Computed values

According to GGA-PBEsol, a neutral Sr-site vacancy (site 2 of 2) in Sr₃ScTi₂O₉ [P3̄m1] (30-atom cell) has a density of states within about 0.4 eV of the Fermi level of 0.601 states/eV per atom.
At the HISS level, Zr₅Sn₃Si [P6₃/mcm] shows a density of states within about 0.4 eV of the Fermi level of 0.436 states/eV per atom.
According to AM05, Pd₂AuZn [P4/mmm] has a density of states within about 0.4 eV of the Fermi level of 0.278 states/eV per atom.
At the GGA-PBEsol level, YSc₂ZrSb₂ [I4mm] shows a density of states within about 0.4 eV of the Fermi level of 1.042 states/eV per atom.